DFT results

the aqueous cleavage of the Si-O bond of Si(CF3)(OH)2-OSiH3 (a cluster model of a low-k film or a silane's monolayer) by HF, 3 further explicit waters, etchant at 1 mol/L, associative path; PBE0-D3(BJ)/SMD//B3LYP-D4 (remark: this method missed its lab check; in ωB97M-V/SMD it lies below a neighboring minimum, so is no barrier from that side); Gibbs energy of the second transition state relative to the separated reactants (H transfer, 25 °C): 28.6 kJ/mol; Gibbs energy of the third transition state relative to the separated reactants (Si-O breaks, 25 °C): 32.5 kJ/mol
amorphous phase of In-Ga-Zn-O with 2:1:1 cation stoichiometry, O atom (bonded to 2 In, 1 Ga and 1 Zn; 2.70 Å from the defect) at an O vacancy (charge +2; the missing O was bonded to 2 Ga and 1 Zn; nearest metals Ga at 1.8 Å, Zn at 1.9 Å, Ga at 2.7 Å, Ga at 2.7 Å and Ga at 3.4 Å); r2SCAN (remark: such values missed their lab check; a learned potential made the glass); quadrupole coupling C_Q of ¹⁷O: 3.06 MHz; field-gradient asymmetry η: 0.69
β-ZrF4(100), reaction Zr(acnac)2* + 2 F* → Zr vacancy + ZrF2(acnac)2(g) (acnac = 4-iminopent-2-en-2-olate) at a top Zr atom (originally bonded to 6 F), 1.54 nm² cell; HSE06-D3(BJ)//r2SCAN+rVV10 (remark: not checked against measurements; a state may be metastable; crowded by its periodic images); desorption energy of the etch product: 3.71 eV
β-Si3N4(0001) with 6.0 NH2 and 6.0 NH per nm², band of the antisymmetric Si-N stretch of NH bonded to two Si (one mode per cell) at the reacting site after the step N-H* + SiHCl3 → N-SiHCl2* + HCl, 1.5 nm² cell; r2SCAN+rVV10 (remark: such values missed their lab check in r2SCAN+rVV10; the product may have lower forms); harmonic wavenumber: 1003 cm-1
normal Si-O bond at the orthorhombic Hf0.5Zr0.5O2(100)/amorphous SiO2 interface, 0.1 Å into the amorphous SiO2 from interface 2, total charge 0, reaction: among the atoms of Si-O + H2, a step that breaks Si-O and H-H and forms Zr-O, Si-H and O-H; r2SCAN (remark: one path at one site in one model; a more direct path may be much lower; not checked against measurements); energy of the transition state relative to the neutral site alone and H2 in the gas: 2.59 eV
zincblende aluminium phosphide, K_i defect; HSE06; distance from the K atom to its nearest neighbour, Al (charge +1): 2.61 Å
tantalum metal (Im-3m, no. 229), tantalum vacancy at the pure-edge ⟨100⟩ dislocation, Burgers vector ⟨100⟩, line along ⟨011⟩, glide plane (011), one defect per 9.3 Å of line; PBEsol (remark: the same calculation in r2SCAN missed its lab check); binding energy to the dislocation (positive if they attract): 2.70 eV
perovskite SrTiO3:Nd,Al (3 Nd_Sr + 3 Al_Ti per 8 f.u.), one quasi-random cell, stress-free, space group P1, pseudocubic axes a ≤ b ≤ c; PBEsol on r2SCAN+rVV10 geometries (remark: not checked against measurements); mean Born effective charge of O along a: -2.81 e; mean Born effective charge of O along b: -2.86 e; mean Born effective charge of O along c: -2.81 e
Si dangling bond (backed by two C and one N) with an added Br near the nitrided SiO2/4H-SiC(11-20) interface, 0.7 Å into the 4H-SiC from interface 2; r2SCAN (remark: one site in one model; the site was built around H, so may be tight; a lower structure may be missing; not checked against measurements); binding energy (positive if bound) relative to a free Br atom (charge 0 before and after): 2.91 eV; binding energy (positive if bound) relative to a free Br atom (Fermi level at the VBM of 4H-SiC): 1.98 eV; binding energy (positive if bound) relative to a free Br atom (Fermi level at mid-gap of 4H-SiC): 2.91 eV; binding energy (positive if bound) relative to a free Br atom (Fermi level at the CBM of 4H-SiC): 2.68 eV
a shorted capacitor of wurtzite Al0.67Sc0.33N (0001) between Mo(110) electrodes, 8 cation planes thick, ordered alloy with zigzag chains of the rarer cation, bcc Mo strained to fit the film, abrupt single-domain model, with Ru in place of the metal of the electrode's first plane at its top interface, polarized toward the top interface; RPBE on r2SCAN+rVV10 geometries (remark: the same calculation in HSE06 missed its lab check; an electrode reconstructed); electron barrier (interface that the polarization points away from): 0.92 eV; electron barrier (interface that the polarization points toward): 1.17 eV; hole barrier (interface that the polarization points away from): 2.08 eV; hole barrier (interface that the polarization points toward): 1.83 eV
substitutional nitrogen (N_O) near the interface in an amorphous HfO2-on-SiO2 stack, both layers amorphous, 0.7 Å into the amorphous HfO2 from interface 1, at a site bonded to 1 Hf + 1 Si; TASK (remark: one site in one model; the glass itself may hold the carrier; not converged with the cell's size; the same calculation in HSE06 missed its lab check); transition level above valence band of amorphous HfO2 (+2/+1): 0.27 eV
amorphous phase of In-Ga-Zn-O with 5:1:6 cation stoichiometry, O atom (bonded to 2 In and 1 Zn; 2.78 Å from the defect) at an O vacancy holding two H (charge 0; as one H on metal and a hydroxyl; the missing O was bonded to 2 In and 1 Ga; nearest metals Ga at 1.9 Å, In at 2.3 Å, In at 2.5 Å, Zn at 3.2 Å and Zn at 3.8 Å); LAK on r2SCAN geometries (remark: such values missed their lab check; a learned potential made the glass; it may ionize in a larger cell); quadrupole coupling C_Q of ¹⁷O: 5.89 MHz
O-site N in amorphous Ga-Zn mixed oxide ([Ga]:[Zn] = 2:1), at an O site originally bonded to Ga at 1.80 Å, Ga at 1.84 Å, Zn at 2.13 Å, Fermi level at the conduction band minimum, against ½N2 and ½O2; DD-PBE0 (remark: a learned potential made the glass; not checked against measurements, and a related check on crystals missed; one site in one model); formation energy (charge +1): 6.34 eV; formation energy (charge -1): 2.42 eV
amorphous phase of In-Ga-Zn-O with 10:1:1 cation stoichiometry, In atom (neighbours O at 2.04, 2.08, 2.18, 2.24, 2.27 and 2.53 Å; nearest metal In at 3.12 Å), defect-free, quenched sample 5; r2SCAN (remark: not checked against measurements; a learned potential made the glass); initial-state In 1s binding-energy shift (relative to its element's mean in the defect-free film): -0.25 eV
ferroelectric o-phase (Pca21) HfO2 (111) layer between two grounded Ru (0001) contacts, 6 cation planes thick, hcp Ru strained to fit the film, abrupt single-domain model, polarization counted from cubic fluorite, with 1/2 N added for each outermost cation at its top interface, polarized toward the top interface, planes counted from the interface that the polarization points away from; r2SCAN+rVV10 (remark: not checked against measurements); out-of-plane polar cation-anion offset in cation plane 1: 0.16 Å; out-of-plane polar cation-anion offset in cation plane 2: 0.19 Å; out-of-plane polar cation-anion offset in cation plane 3: 0.19 Å; out-of-plane polar cation-anion offset in cation plane 4: 0.18 Å; out-of-plane polar cation-anion offset in cation plane 5: 0.19 Å; out-of-plane polar cation-anion offset in cation plane 6: 0.22 Å
atomic nitrogen incorporated interstitially just below the Si-terminated (111) facet of NiSi2, the most weakly bound atom of an adsorbed layer of 5.9 N atoms/nm² (3 per cell), with the others left on the surface, most stable site up to 2.58 Å deep; rev-vdW-DF2 (remark: the layer reconstructs the surface, and other reconstructions may be lower); largest displacement of a host atom (in the cell, from all its N atoms together): 0.92 Å; strain energy of the host lattice (in the cell, from all its N atoms together): 3.42 eV
individual iron atom adsorbed on TiN(111) with a full fluorine adlayer continuing the nitrogen sublattice, unreacted with the surface; RPBE (remark: the same calculation in r2SCAN+rVV10 missed its lab check; rests on an intact structure that is metastable against reacting with the surface; an idealized termination); binding energy against the free atom (positive if bound): 0.35 eV
gaseous CoCp(py)⁺, quartet, cation of: (cyclopentadienyl)(pyridine)cobalt; ωB97M-V//ωB97X-D3(BJ) (remark: the doublet is spin-contaminated, so the true gap may differ much); electronic energy of the doublet relative to the quartet: 0.51 eV
ferroelectric o-phase (Pca21) Hf0.5Zr0.5O2 (001) layer between two grounded W (110) contacts, 8 cation planes thick, ordered alloy, bcc W strained to fit the film, abrupt single-domain model, polarization counted from cubic fluorite, with Nb in place of all the outermost cations and 1/2 O added for each outermost cation at its top interface, polarized away from the top interface; RPBE on r2SCAN+rVV10 geometries (remark: not checked against measurements); out-of-plane electric field in the film (negative if it opposes the polarization): 1.6 MV/cm
bare W(110), band of the antisymmetric deformation of CH3 bonded to Si and W (mixed with the umbrella of CH3 bonded to N; the higher in wavenumber of 2 such; 2 modes per cell) at the reacting site after the step SiMe3(NMe2) → SiMe3* + NMe2*, 1.1 nm² cell; r2SCAN+rVV10 (remark: such values missed their lab check in r2SCAN+rVV10; the product may have lower forms); harmonic wavenumber of the band's lowest mode: 1451 cm-1; harmonic wavenumber of the band's highest mode: 1458 cm-1
Ti-O bond breaking by OH⁻(aq) in TiO2 modeled as a Ti(OH)3-OTi(OH)3 cluster, 1 further explicit water, etchant at 1 mol/L, hydrolysis; LC-ωPBE-D3(BJ)/SMD//B3LYP-D4 (remark: this method missed its lab check; the change with temperature is unreliable; the metal has fewer neighbors than in many solids, so may react far more easily than its film; the metal may hold too few waters; with so few waters the barrier may be far off; ωB97M-V's barriers on metals are below measured ones; forms with a further bridge, which can be much lower, were left out); log10 of the Eyring rate per bond in s⁻¹ (80 °C, 1 mol/L of etchant): 8.4
wurtzite BeO (P63mc), Ru migration by the interstitial mechanism, path: the lowest for long-range travel within one plane, charge +1; r2SCAN (remark: a rival form or path lies close; the supercell may bias an open shell's anisotropy; a doubtful electronic state; it may have changed its form; not checked against measurements); migration barrier at -2% biaxial strain in the (001) plane: 1.362 eV
4H-carborundum, Ta_Si defect, 4H polytype, charge -1, spin 1, on the quasi-cubic site of Si, about C3v symmetry, nucleus: Si with 4 C at 1.88 to 1.90 Å, 4.54 Å from the atom with the most spin, mean of 3 alike; r2SCAN on HSE06 geometries (remark: the isotropic part lacks core polarization); isotropic ²⁹Si hyperfine coupling a: -3.76 MHz; axial ²⁹Si hyperfine coupling b (A∥ = a + 2b): -0.10 MHz
3C-gallium(III) phosphide, Mg_Ga-H_i, charge 0, Cs symmetry, local vibrational mode: the 6th highest of 6, mostly of atoms other than the defect's H and Mg; r2SCAN (remark: the cell may be too small; may lie within the host's longitudinal optical band); harmonic wavenumber: 403 cm-1